Computed values

amorphous SiO2 surface with an OH density of 4.1 nm⁻², etch step (*O)3Si(OH) + HCl(g) + H2O(g) → (*O)3SiCl + H2O(g) + H2O(g) (HCl replacing OH, with H2O as the proton's relay), at a site where one Si atom starts bonded to O at 1.59, O at 1.61, O at 1.64, O at 1.65 Å, 1.45 nm² cell by ωB97M-V//r²SCAN+rVV10 (remark: r2SCAN+rVV10 missed its lab check on barriers; a higher saddle may lie on the way; one patch of a glass that a learned potential made; one site of one small amorphous model; the saddle covers only a later part of the step; the surface is metastable, as it has a lower form) => activation energy from the adsorbed state 1.09 eV, transition-state energy relative to the separated reactants 0.08 eV, highest overall barrier between any state and a later state, with the desorption step counted 1.45 eV